DFT results

* TiMnNaF6 in P42nm: r²SCAN net moment 0.00 μB/atom
* Si3ON3F in Pm: r²SCAN net moment 0.00 μB/atom
* In2Na in P63/mmc: r²SCAN net moment 0.00 μB/atom
* Ga2CoMg in P21/c: PBE net moment 0.00 μB/atom